| compound | space group | system | theory | remark | lowest stable charge [e] |
|---|---|---|---|---|---|
| 4H-silicon carbide | No. 186 | Nᵢ | DD-RSH-CAM | a lower state may be missing; this method missed its lab check | -1 |